First-principles data

Task: estimate the r²SCAN result for LiSc3C4 in Immm.
Answer: heat of formation -0.5 eV per atom

Q: What does GGA-PBE give for CsFeSbI7 in R3m?
A: The heat of formation is -0.5 eV per atom.

Experimentally, TiCl2 (P-3m1) has a formation enthalpy of -121.3 kcal/mol.
Q: What does r2SCAN+U+rVV10 give for TiCl2 in C2/c?
A: The heat of formation is -1.8 eV per atom.

Task: estimate the r2SCAN+rVV10 result for Y6RuI10 in P-1.
Answer: heat of formation -1.4 eV per atom

Task: estimate the r²SCAN result for LiIr2Sb in Fm-3m.
Answer: heat of formation -0.3 eV per atom

Task: estimate the HSEsol result for ordered Au2Te0.3S0.7 in P2.
Answer: heat of formation 0.0 eV per atom

Q: What does r2SCAN+rVV10 give for (NO2)OsF6 in Cmmm?
A: The heat of formation is -1.5 eV per atom.

Q: What does r2SCAN+U give for Tl3MnF5 in P63/mcm?
A: The heat of formation is -2.2 eV per atom.

Task: estimate the r²SCAN result for ThPt3B in P4mm.
Answer: heat of formation -1.0 eV per atom

Task: estimate the r²SCAN result for Rb2PaF6 in P-31m.
Answer: heat of formation -3.7 eV per atom

Q: What does r²SCAN give for Zr3SbH in P63/mmc?
A: The heat of formation is -0.5 eV per atom.

Task: estimate the r²SCAN result for RbAuTe2 in P4/mbm.
Answer: heat of formation -0.6 eV per atom

Task: estimate the r²SCAN result for cubic Pb2ScTaO6 in Fm-3m.
Answer: heat of formation -2.6 eV per atom

Q: What does GGA-PBE give for YMgGa in P4/nmm?
A: The heat of formation is -0.4 eV per atom.

Task: estimate the r²SCAN result for EuMgTcH6 in F-43m.
Answer: heat of formation -0.4 eV per atom

Q: What does GGA-PBE give for Sr7Au3 in P63mc?
A: The heat of formation is -0.5 eV per atom.

Task: estimate the GGA-PBE result for LiRuGe in P4/nmm.
Answer: heat of formation -0.2 eV per atom

Q: What does HSE give for Ba4Sr2Ta2O11 in Amm2?
A: The heat of formation is -3.0 eV per atom.

Q: What does r²SCAN give for LiFeTcI6 in C2?
A: The heat of formation is -0.5 eV per atom.

Q: What does r²SCAN give for PbZnTeO6 in P312?
A: The heat of formation is -1.1 eV per atom.

Task: estimate the r2SCAN+rVV10 result for Cs3Cu3Sb2 in R-3m.
Answer: heat of formation -0.3 eV per atom

As measured, PbO (litharge, P4/nmm) has a formation enthalpy of -51.5 kcal/mol (298 K).
Q: What does r2SCAN+rVV10 give for PbO in R3?
A: The heat of formation is -1.2 eV per atom.

When CuCl2 (C2/m) is measured, the formation enthalpy is -220.1 kJ/mol (298 K).
Q: What does r²SCAN give for CuCl2 in Cc?
A: The heat of formation is -0.7 eV per atom.

Task: estimate the GGA-PBE result for half-Heusler TiIrSn.
Answer: heat of formation -0.6 eV per atom